* zinc-blende GaP in F-43m, interstitial P, net spin 1 μB at charge 0 and 0 μB at charge -1: HISS (remark: such values missed their lab check) vertical PL energy, conduction band electron captured by the defect at q = 0 0.70 eV, E_abs for electron photoemission to the conduction band from q = -1 (vertical) 1.41 eV, vertical transition energy for radiative hole capture, initial charge state -1 1.13 eV, optical ionization energy (vertical) for hole detrapping from charge 0 1.85 eV
* gallium nitride in #186, lattice N atom given an initial recoil energy, wurtzite structure, bonded to 4 Ga, 192-atom cell at 0 K, kicked along [-0.37 1 -0.63 0.32], 20° from pointing at a bonded neighbour, on a line that passes 0.7 Å from the Ga atom 1.8 Å ahead: r²SCAN molecular dynamics (remark: not checked against measurements; may depend on the k-points and the cell's size) displacement threshold energy Ed for creating a stable defect of any kind 28.4 eV, displacement threshold energy Ed for creating a Frenkel pair of any atom 28.4 eV
* a single C adatom on bare InAs(110): r²SCAN+rVV10 (remark: a lower site may have been missed; the adatom is metastable, as it's lower once it enters or rearranges the surface) nearest-neighbour distance to As at the preferred adsorption site 1.83 Å, height h at the preferred adsorption site, above the top atom of the clean surface 0.02 Å, net Bader charge at the lowest-energy adsorption site -1.13 e, magnitude of the Hirshfeld atomic spin population N↑ − N↓ of the adatom at the minimum-energy site 0.00 μB
* gaseous LaCp2(SH), name: bis(cyclopentadienyl)(sulfanyl)lanthanum: B2GP-PLYP-D3(BJ)//ωB97X-D3(BJ) (remark: not checked against measurements) IE_v 8.39 eV, IE_ad 7.68 eV, vertical first electron affinity 0.48 eV, adiabatic electron affinity (AEA) 0.60 eV, E(neutral) − E(anion) at the anion's equilibrium geometry 0.62 eV
* HfZrO4 in P21, Ta on Hf's site, an ordered alloy, with the pure elements as reservoirs: HSE06 (remark: an unsure finite-size correction; a hybrid suits this metal reservoir poorly; not checked against measurements) charge-state -5 formation energy (EF at the VB maximum) 29.52 eV
* Mg segregant at the coincidence interface between Rh(111) and β-Si3N4(0001), one solute atom per 1.56 nm², matched at 25:3 surface cells, rotated by 30°, Si3N4 strained by 2% and 2%: PBEsol (remark: the same calculation in r2SCAN missed its lab check; an idealized interface, with no sites tried inside the Si3N4; the fracture surfaces are metastable; includes a transfer of charge that parted faces wouldn't have) free-surface minus interface segregation energy per solute atom (Rice-Wang, negative = embrittling), with the solute on the Si3N4 fracture surface 0.13 eV
* first-order saddle point on the gas-phase protolysis pathway from Al(CH3)(OH)Cl + H2O to Al(OH)2Cl + CH4, singlet path: ωB97X-D3(BJ) unsigned imaginary frequency νi 1314 cm^-1, additional inter-reactant Al–H bond distance 1.79 Å, Al-H Mayer bond order (extra bond between the reactants) 0.15, q_Hirshfeld (first reactant fragment) -0.05 e
* a-InZnO (In:Zn = 1:5), O atom (bonded to 4 Zn; 3.08 Å from the defect) at an O vacancy (charge 0; the missing O was bonded to 4 Zn; nearest metals Zn at 1.7 Å, Zn at 1.8 Å, Zn at 1.9 Å, Zn at 2.1 Å and Zn at 3.2 Å): HSE06 on r²SCAN geometries (remark: such values missed their lab check; a learned potential made the glass; it may ionize in a larger cell) ¹⁷O C_Q 3.24 MHz
* H-covered Si(001)-2×1, strained by −1.5% in its plane, neutral N atom on Si's site, 2.29 nm² cell: rev-vdW-DF2//r²SCAN+rVV10 (remark: r2SCAN+rVV10 missed its lab check; includes a rearrangement of the surface) E_seg(9→1), top layer, negative = favourable -0.72 eV, segregation energy to the 3rd atomic layer from the 9th, between the dimer rows (negative = energetically favored) 0.27 eV, E_seg, 9th → 3rd layer, under a dimer row (negative if favorable) -0.46 eV, energy of the atom in the fourth layer between the dimer rows relative to the ninth layer 0.17 eV, ΔE(9→4) under a dimer row, negative when favorable -0.35 eV, E_seg(9→6), negative = favourable 0.02 eV
* reaction Ru(MeCp)2* → Ru(cyclo[C(CH2)CHCHCHCH])(MeCp)* + H* on Ru(0001) precovered with 1.3 (MeCp) per nm², 1.59 nm² cell: harmonic transition-state theory on optB88-vdW//rev-vdW-DF2 (remark: the same calculation in rev-vdW-DF2 missed its lab check on clean surfaces' barriers; may be too fast, as any rise to the separated fragments isn't counted) 200 °C forward rate constant, log10(k/s⁻¹) 6.4, 300 °C forward rate constant, log10(k/s⁻¹) 7.6, 400 °C forward rate constant, log10(k/s⁻¹) 8.5
* the reaction CH3CH2I* → CH3CHI* + H* on Mo(110) precovered with 2.7 CH2CHCH2 per nm², 1.12 nm² cell: harmonic transition-state theory on optB88-vdW//rev-vdW-DF2 (remark: the same calculation in rev-vdW-DF2 missed its lab check on clean surfaces' barriers; the barrier may be too high, as the path starts above the reactants' lowest state; any barrier to entering the layer is left out; may be too fast, as any rise to the separated fragments isn't counted; a reactant or product has no intact minimum; further bonds break past the saddle) log10 of the reactive sticking coefficient at 300 °C, neglecting site blocking by the layer -0.9
* 4H-silicon carbide, point defect Rh_i, 4H polytype, charge -1, atom: Si with 4 C at 1.86 to 2.00 Å and 1 Rh at 2.29 Å, 2.3 Å from the defect: PBEsol ΔSCF on r²SCAN geometries (remark: such values missed their lab check; the frozen core may make Si's shifts 10 to 20% too large) Si 2p BE shift referenced to the same crystallographic site in the pristine host -0.45 eV, Si 2p XPS chemical shift vs. the mean of all silicon sites in the defect-free crystal -0.43 eV
* rhombohedral indium monoselenide, point defect Ar_i: DD-RSH-CAM (remark: a lower state may be missing; a further charge may be stable; this method missed its lab check) only stable charge state q 0.00 e
* CH3CH2I* → CH3CHI* + H* on acac-precovered Ir(111) (3.1 acac/nm²), 1.61 nm² cell, acac: acetylacetonate: RPBE//rev-vdW-DF2 (remark: not checked against measurements; the layer rearranges into a higher form than its reference, and a lower one may exist; the layer rearranges into a lower form than its reference; the layer has a lower arrangement that the search missed; the search may have missed a lower arrangement of the layer) energy change of the surface reaction, each species adsorbed on its own 2.80 eV
* molybdenum mononitride in #62, point defect Zn_i: optB86b-vdW on r²SCAN geometries (remark: not checked against measurements; the perfect host can distort, which makes this less sure) dissolution energy of Zn, referenced to bulk Zn 7.22 eV
* MoH2Cp2 adsorbed on Si-terminated tetragonal MoSi2(112) precovered with 4.8 I per nm², 1.65 nm² cell: RPBE//rev-vdW-DF2 (remark: the same calculation in rev-vdW-DF2 missed its lab check on clean surfaces; the surface itself rearranges; the layer rearranges into a higher form than its reference, and a lower one may exist; an adsorbed state may be short-lived) change in adsorbate binding energy from the clean surface (positive = weakened, negative = strengthened) 1.94 eV
* regular Si-Si bond with added H and Cl near the interface of Si4O5N2 on Si(001), 1.0 Å into the Si from interface 1: r²SCAN (remark: one site in one model; the defect moves or rebonds away from this site; this method missed its lab check) silicon-hydrogen bond length, charge state 0 1.487 Å, harmonic Si–H stretching wavenumber in charge state 0 2180 cm^-1, anharmonic Si-H stretch wavenumber, charge state 0 2113 cm^-1, harmonic Si-D bond-stretching wavenumber, charge state q = 0 1569 cm^-1, anharmonic Si-D stretch wavenumber at charge state 0 1533 cm^-1
* cubic Y2O3 in Ia-3, Al on Y's site next to a vacancy of Y, in its lowest form at each charge: r²SCAN (remark: not checked against measurements) lowest principal value of the elastic dipole tensor for q = -3, EF = E_VBM (positive = expansive) -6.9 eV, elastic dipole tensor, middle principal component, q = -3, EF at VBM, positive if the defect expands the lattice 3.7 eV, P1 in the -3 charge state for EF = Ev (elastic dipole principal values ordered P1 ≥ P2 ≥ P3, positive for dilatation of the crystal) 15.5 eV
* the aqueous cleavage of the Si-O bond of Si(OSiH3)F2-OSiH3 (a cluster model of SiO2) by HF2⁻, 2 further explicit waters, etchant at 1 mol/L, associative path: ωB97M-V/C-PCM//B3LYP-D4 (remark: this method missed its lab check) TS4 Gibbs energy ΔG referenced to the separate reactants at 25 °C (Si–O bond rupture) 4.9 kJ/mol, product-complex free energy at 25 °C, referenced to the free reactants -4.9 kJ/mol
* monoclinic zirconia in #14, point defect Ni_Zr, charge -2, spin 1, about C1 symmetry, nucleus: Ni with 5 O at 1.98 to 2.27 Å, part of the defect and with the most spin: r²SCAN on HSE06 geometries integrated spin magnetization in the atom's Voronoi volume 1.704 electrons
* tungsten disilicide in #139, point defect S_i, most stable site, S next to 6 Si and 2 W, S taken from S2 gas: r²SCAN (remark: not checked against measurements) solution energy E_sol excluding zero-point energy 6.58 eV, heat of solution with zero-point correction 6.65 eV
* β-Si3N4(0001) (6.0 OH/nm², 6.0 NH/nm²), N atom (in C8H25N4Zr; bonded to H, 2 C and Zr) of reacted Zr(NMe2)4 (turned into C8H25N4Zr (with H from the slab, on O)), coverage 0.67 per nm²: r²SCAN ΔSCF on r²SCAN+rVV10 geometries (remark: its lab check passed, but had no case like this; the surface is metastable, as it has a lower form; other products may be lower) N 1s binding energy (referenced to the vacuum level of the adsorbate-free surface, calibrated to one measured line) 405.84 eV, EB(N 1s) − EB(substrate N 1s) 3.02 eV, initial-state contribution to the N 1s core-level shift relative to the substrate peak 2.20 eV, N 1s final-state shift vs. the substrate line 0.82 eV
* a shorted capacitor of polar (Pca21) Hf0.5Zr0.5O2 (001) between Si-ended CoSi2(001) electrodes, 8 cation planes thick, ordered alloy, fluorite-type CoSi2 strained to fit the film, abrupt single-domain model, polarization counted from cubic fluorite, with 1/2 O removed and 1/2 N added for each outermost cation at its top interface: TASK on r²SCAN+rVV10 geometries (remark: not checked against measurements; the electrode is strained by up to 5.1%; such voltages were far off in lab checks, mostly with the wrong sign) built-in potential at zero displacement field (top minus bottom electron barrier) 0.24 V
* structurally amorphous Ir45Ta30N25, melt-quenched: PBEsol (remark: a learned potential made the glass) typical dNN(N–N) 2.61 Å, typical N–Ta distance (closest Ta to each N) 2.03 Å, typical N–Ir distance (closest Ir to each N) 2.12 Å, typical dNN(Ta–Ta) 3.09 Å, typical Ta–Ir distance (closest Ir to each Ta) 2.61 Å, typical dNN(Ir–Ir) 2.57 Å